When Au$_{4}$Rb$_{3}$Fr (No. 166) is calculated with r²SCAN, the electron mass (in the ab plane) is 0.26 m_e and the electron mass (along c) is 0.25 m_e.
We ran r2SCAN+U on Mn$_{2}$CsO$_{4}$ (No. 59) and found that its electron mass (along c) is 0.73 m_e, its electron mass (along a) is 1.7 m_e and its electron mass (along b) is 2.4 m_e.